Computed values

a vacuum-separated ZrO2 (010) slab containing 6 cation planes and constructed from the nonpolar orthorhombic structure (space group Pbcn) (indices based on a 5.0 × 5.6 × 5.2 Å unit cell, bare surfaces) was studied in r2SCAN+rVV10 (remark: not checked against measurements; the Pbcn crystal isn't quite a minimum; it may have no barrier to the lower form; only metastable; the k-mesh can miss a band edge), where its electron affinity from the bulk CBM, averaged over both surfaces equals 0.08 eV. Within r2SCAN-D4/SMD//B3LYP-D4 with no outer waters, the complexation equilibrium [Ce(H2PO4)(H2O)7]²⁺ + H2PO4⁻ ⇌ [Ce(H2PO4)2(H2O)6]⁺ + H2O in water (ligand, in any protonation state: phosphate) (remark: the same calculation in ωB97M-V/SMD missed its lab check; the method's mean absolute error on like measurements is 10.1 log units; Ce's f orbital was held fixed, which can move it by several kJ/mol) is found to have a log10 of the association constant at 25 °C of 9.9. Within r2SCAN, Ta interface diffusion at the Ru(0001) ∥ TiN(111) CSL interface (Ti termination) (16:13 surface unit cells, twist angle 13.9°, in-plane strain in TiN of 0.3% and 0.3%) (remark: this method missed its lab check; an idealized interface) is found to have an energy of substitutional Ta above the most favourable Ta configuration there of 0.00 eV and an energy of the Ta–vacancy complex on Ru sites above the most stable Ta configuration there of 1.63 eV. Within r2SCAN+rVV10, the reaction B-N + HBr → B-Br + H-N of one molecule with one B-N bond in non-crystalline sp² BN (attack at the B of one BN3 unit, 1.44 Å bond taken as typical, leaving N shared by 3 B at 110° and 119° to this bond) (remark: the glass is a bond-switching model; the highest of 3 saddles) is found to have a zero-point vibrational energy (ZPVE) correction to the saddle-point energy relative to the free molecule and the gas-free glass of 0.00 eV. Within PBEsol ΔSCF on r2SCAN geometries, the Sn_Ga–Al_Ga complex in GaN (charge +1, atom: Al with 4 N at 1.87 to 1.91 Å, part of the defect) (remark: such values missed their lab check, which had only other elements) is found to have an Al 2p binding energy minus that of aluminum substituting for gallium in charge state 0 of 0.42 eV. The Mg_Si–C_Si complex in beta-Si3N4 (space group P6_3/m, no. 176) (charge -1, spin 1/2, about C1 symmetry, nucleus: Si with 4 N at 1.68 to 1.75 Å, 3.25 Å from the atom with the most spin) was studied in HSE06 (remark: the isotropic part lacks core polarization), where its Si-29 contact hyperfine constant equals 12.5 MHz and its axial component b of the ²⁹Si hyperfine tensor (A∥ = a + 2b) equals -0.65 MHz. interstitial H in a non-crystalline In-Sn-Zn mixed oxide (In:Sn:Zn = 3:1:2 by moles of metal) (mean over samples) was studied in r2SCAN (remark: a learned potential made the glass; the activation energy is too high, to judge by measurements on In-Ga-Zn oxides), where its percolation barrier for migration, referenced to the deepest site, charge +1 equals 1.16 eV. Within r2SCAN with semicore states, a Zn atom (bonded to 5 O at 1.94 to 2.22 Å) in amorphous In-Ga-Zn-O (In:Ga:Zn = 2:1:3) (defect-free quenched configuration #5) (remark: such values missed their lab check; a learned potential made the glass) is found to have a C_Q (e²qQ/h) of ⁶⁷Zn of -23.9 MHz. Within r2SCAN+rVV10 on rev-vdW-DF2 geometries, an ordered monolayer of the amine C4H11N (R-NH2 → RNH2*, R = butyl) on bare β-Ga2O3(010) (remark: not checked against measurements; the uncoated surface has a lower, rebuilt form; a small difference, which magnifies errors; at one density or more, includes a rearrangement of the surface) is found to have a ΔE_rxn per additional molecule for a coverage change from 1.46 to 2.91 nm⁻² (exothermic if negative) of -1.9 eV and a ΔE_rxn per additional molecule for a coverage change from 2.91 to 4.37 nm⁻² (exothermic if negative) of -1.7 eV. Within r2SCAN ΔSCF on r2SCAN+rVV10 geometries, an O atom (in C5HF6O2; bonded to C, and to Hf of the surface) of reacted hexafluoroacetylacetone (enol) (split into C5HF6O2 (on Hf) and H (on O)) on amine-functionalized monoclinic HfO2(001) bearing 3.8 bridging NH2 and 3.8 bridging OH groups per square nanometer (adsorbed at a surface density of 0.95 × 10¹⁴ per cm²) (remark: not checked against measurements; the surface is metastable, as it has a lower form; other products may be lower) is found to have a core-level O 1s binding-energy shift relative to O bonded to C in gaseous Hhfac of -2.51 eV, an initial-state part of the O 1s shift (relative to O bonded to C in gaseous Hhfac) of -1.19 eV and a final-state relaxation contribution to the O 1s core-level shift, referenced to O bonded to C in the free Hhfac molecule of -1.32 eV. Within r2SCAN on r2SCAN+rVV10 geometries, a surface Ge atom (bonded to 3 Ge, and to Si of the adsorbate; 0.1 Å above the adsorbate-free surface's top heavy atom) beside the adsorbed product of the step Ge-H* + SiMe3(NMe2) → Ge-SiMe3* + HNMe2 on Ge(111) slab with every first-layer Ge singly terminated by H (adsorbed at a surface density of 0.80 × 10¹⁴ per cm²) (remark: the product may have lower forms) is found to have a ground-state Bader charge of Ge of -0.18 e and a Ge Bader charge (core-hole state, incl. hole charge) of -0.61 e. Within LAK on r2SCAN geometries, an O atom (bonded to 2 In and 1 Ga; 3.23 Å from the defect) at interstitial H (charge -1; as H on metal; nearest metals In at 1.9 Å, In at 2.2 Å, Ga at 2.8 Å, Zn at 2.9 Å and In at 2.9 Å) in amorphous In-Ga-Zn-O (In:Ga:Zn = 3:1:1) (remark: such values missed their lab check; a learned potential made the glass; usually not the lowest form at this charge) is found to have a NQCC C_Q for ¹⁷O of -5.00 MHz. A Ga atom (bonded to 4 O; 3.93 Å from the defect) at an O vacancy (charge +2; the missing O was bonded to 1 Ga and 2 Zn; nearest metals Zn at 2.0 Å, Ga at 2.0 Å, Zn at 2.2 Å, Ga at 3.2 Å and Zn at 3.2 Å) in amorphous gallium zinc oxide with an atomic Ga:Zn ratio of 1:2 was studied in HSE06 on r2SCAN geometries (remark: such values missed their lab check; a learned potential made the glass; includes a lasting rearrangement of the glass; the sign means little, as η is near 1), where its ⁷¹Ga C_Q equals 9.9 MHz. The V_Al–Si_Al complex in AlN (charge 0, spin 1, about C1 symmetry, nucleus: Si with 4 N at 1.69 to 1.80 Å, part of the defect, 5.01 Å from the atom with the most spin) was studied in PBEsol on HSE06 geometries, where its net spin within the atom's Voronoi cell equals 0.001 electrons. gaseous MoO2MeCl (name: chloro(methyl)dioxomolybdenum) was studied in G0W0@ωB97X-D3(BJ)//ωB97X-D3(BJ) (remark: not checked against measurements), where its binding energy of occupied level 1 counted down from the HOMO, degenerate levels counted once equals 11.5 eV, its binding energy of occupied level 2 counted down from the HOMO, degenerate levels counted once equals 11.8 eV, its binding energy of occupied level 3 counted down from the HOMO, degenerate levels counted once equals 12.3 eV, its binding energy of occupied level 4 counted down from the HOMO, degenerate levels counted once equals 12.3 eV, its binding energy of occupied level 5 counted down from the HOMO, degenerate levels counted once equals 12.9 eV and its binding energy of occupied level 6 counted down from the HOMO, degenerate levels counted once equals 13.6 eV. SiH3(NMe2) adsorbed on bare Ni(100) (coverage 1.04 per nm², reacted: split into SiC2H6N (on Ni) and 3 × H (on Ni), 3 Si-H bonds opened) was studied in r2SCAN+rVV10 (remark: this method missed its lab check), where its reactive adsorption energy from the gas (negative if exothermic) equals -4.19 eV. Within HSE06 on r2SCAN geometries, an O atom (bonded to 1 Ga and 3 Zn; 3.98 Å from the defect) at interstitial H (charge -1; as a hydroxyl; nearest metals Ga at 2.4 Å, Ga at 2.6 Å, Ga at 2.6 Å, Zn at 2.7 Å and Zn at 2.8 Å) in amorphous In-Ga-Zn-O (In:Ga:Zn = 1:1:4) (remark: such values missed their lab check; a learned potential made the glass; it may ionize in a larger cell; metals trap two of the electrons, and in HSE06 such forms are almost never as stable as charge +1; includes a lasting rearrangement of the glass) is found to have a NQCC C_Q for ¹⁷O of 2.42 MHz. gaseous GaCpCl2 (name: dichloro(cyclopentadienyl)gallium) was studied in G0W0@ωB97X-D3(BJ)//ωB97X-D3(BJ) (remark: not checked against measurements), where its binding energy of occupied level 2 counted down from the HOMO, degenerate levels counted once equals 11.5 eV, its binding energy of occupied level 3 counted down from the HOMO, degenerate levels counted once equals 11.7 eV, its binding energy of occupied level 4 counted down from the HOMO, degenerate levels counted once equals 12.2 eV, its binding energy of occupied level 5 counted down from the HOMO, degenerate levels counted once equals 12.8 eV, its binding energy of occupied level 6 counted down from the HOMO, degenerate levels counted once equals 13.4 eV and its binding energy of occupied level 7 counted down from the HOMO, degenerate levels counted once equals 13.7 eV. Within r2SCAN+rVV10, the reaction Ca* + TMEDA(g) → Ca(TMEDA)* (TMEDA = tetramethylethylenediamine) at a top Ca atom (originally bonded to 7 F) on CaF2(111) (1.52 nm² cell) (remark: not checked against measurements) is found to have a ΔE of ligand uptake of -1.00 eV. The P_Ge–Al_Ge complex in hexagonal GeO2 (ground-state configuration in each charge state) was studied in r2SCAN (remark: not checked against measurements), where its defect relaxation volume in charge state +1 at E_F = E_VBM equals -6.1 Å³ and its relaxation volume at charge +1, Fermi level at the bottom of the conduction band equals 0.6 Å³. Within r2SCAN+rVV10, the ligand transfer F* + TiCl4 → Cl* + TiFCl3, which hands Cl to a top Sc atom (originally bonded to 5 F) on ScF3(100) at its fivefold site (1.62 nm² supercell) (remark: not checked against measurements) is found to have an adsorption energy before reaction (negative if bound) of -1.74 eV, a ΔE_r from isolated reactants to desorbed products of -0.17 eV, an energy of reaction from the isolated reactants to the adsorbed products, without desorption of -0.95 eV and a desorption energy of the product molecule of 0.78 eV. An ordered monolayer of the carboxylic acid C7H6O2 (R-COOH → RCOO* + ½ H2, R = phenyl) on bare Ag(111) surface was studied in rev-vdW-DF2 (remark: not checked against measurements; a small difference, which magnifies errors), where its ΔE_rxn per additional molecule for a coverage change from 3.47 to 3.97 nm⁻² (exothermic if negative) equals -1.2 eV and its ΔE_rxn per additional molecule for a coverage change from 3.97 to 4.63 nm⁻² (exothermic if negative) equals -1.2 eV. Within RPBE//rev-vdW-DF2, the elementary step AlI4* → AlI3* + I* on the Al/Cu-terminated η2-CuAl(001) surface, with cell axes ordered b < c < a is found to have an activation barrier relative to the adsorbed reactant of 0.03 eV. Within PBEsol ΔSCF on r2SCAN+rVV10 geometries, an N atom (in C12H29N3Ta; bonded to 2 C and Ta) of the adsorbed product of the step O-H* + Ta(NtBu)(NEt2)3 → O-Ta(NtBu)(NEt2)2* + HNEt2 on amorphous InGaZnO4 bearing 6.9 OH groups per square nanometer (adsorbed at a surface density of 0.86 × 10¹⁴ per cm²) (remark: not checked against measurements; one small patch, and a learned potential made the glass; the surface is metastable, as it has a lower form; the product may have lower forms) is found to have a core-level N 1s binding-energy shift relative to N bonded to 2 C and Ta in gaseous Ta(NtBu)(NEt2)3 of -0.60 eV. Within PBEsol, the band of the Mo-H stretch of MoH bonded to three Cl and O (one mode per cell) at the reacting site after the step O-MoCl4* + SiH4 → O-MoHCl3* + SiH3Cl (earlier: MoCl5 binds at O-H and loses Cl as HCl) on α-cristobalite SiO2(101) with 4.9 single silanols per nm² (1.6 nm² cell) (remark: such values missed their lab check in r2SCAN+rVV10; the product may have lower forms) is found to have a harmonic frequency of 1958 cm-1. Within r2SCAN with semicore states, a Zn atom (bonded to 5 O at 1.96 to 2.34 Å) in amorphous gallium zinc oxide with an atomic Ga:Zn ratio of 1:1 (defect-free quenched configuration #4) (remark: such values missed their lab check; a learned potential made the glass) is found to have a C_Q (e²qQ/h) of ⁶⁷Zn of 14.4 MHz. F on O's site in amorphous In2O3 (at an O site originally bonded to In at 2.12 Å, In at 2.13 Å, In at 2.26 Å, In at 2.36 Å) was studied in DD-PBE0 (remark: a learned potential made the glass; not checked against measurements; one site in one model), where its Fermi level, counted upwards from the conduction band minimum, at which the ion takes two electrons and parts into a neutral O vacancy and a distant ion (charge +1) equals 0.41 eV. Within ωB97X-D3(BJ), the transition state of the gas-phase ligand exchange PtCl2(CO)2 + Al(C2H5)3 → Pt(C2H5)Cl(CO)2 + Al(C2H5)2Cl (singlet path) is found to have a Pt-Cl distance (breaking bond) of 2.45 Å, a Pt-Cl Mayer bond order (breaking bond) of 0.49, an Al-C distance (breaking bond) of 2.09 Å, an Al-C Mayer bond order (breaking bond) of 0.79, a forming Pt–C bond length of 2.55 Å and a Mayer bond order of the developing platinum–carbon bond of 0.17. A Zn atom (bonded to 4 O; 3.55 Å from the defect) at an O vacancy (charge 0; the missing O was bonded to 3 In; nearest metals In at 1.8 Å, In at 1.9 Å, In at 2.2 Å, Zn at 3.4 Å and Zn at 3.5 Å) in amorphous In-Zn oxide (In:Zn = 5:1) was studied in r2SCAN (remark: not checked against measurements; a learned potential made the glass; it may ionize in a larger cell; includes a lasting rearrangement of the glass; with the core hole its sign may differ), where its initial-state zinc 1s core-electron binding energy minus its mean value in the film without defects equals 0.42 eV and its defect-induced initial-state shift in the Zn 1s binding energy of the same atom equals 0.17 eV. Within r2SCAN+rVV10, a free-standing (101) slab of tetragonal (P42/nmc) ZrO2 with 6 cation layers (indexed using lattice constants 3.6 × 3.6 × 5.2 Å, uncoated, 1 V_O and 2 Zr-site Sm per lateral cell of 45 Å², dopants confined to the outermost cation plane) (remark: not checked against measurements) is found to have an average effective coordination number of Sm of 6.2, an average Sm bond length of 2.344 Å, a mean QTAIM charge of Sm of 2.15 e, a shortest Sm–Sm distance of 3.64 Å, a shortest Sm–vacancy distance d(Sm–V_O) of 2.23 Å and a mean change of the bond vectors well away from the dopants of 0.03 Å. the decomposition of Nb(CH3)3Cl2* to Nb(CH3)3Cl* + Cl* over silicon-terminated NbSi2(10-12) with preadsorbed hydrogen (9.8 atoms/nm²) (supercell area of 1.53 nm²) was studied in optB88-vdW//rev-vdW-DF2 (remark: the same calculation in rev-vdW-DF2 missed its lab check on clean surfaces' barriers; the saddle has no imaginary mode on a rigid slab; the surface itself rearranges; the layer rearranges into a higher form than its reference, and a lower one may exist), where its E_a,app (from the gas-phase reactant) equals -0.48 eV and its ΔE_TS relative to the clean surface (gas-phase reference for both) equals 0.82 eV. Within ωB97M-V//r2SCAN+rVV10, the reaction Hf(C2H5)* + 3 F* → Hf vacancy + HfF3(C2H5)(g) at a top Hf atom (originally bonded to 6 F) on HfF4(-111) (1.78 nm² cell) (remark: not checked against measurements) is found to have an E_des(etch product) of 2.98 eV.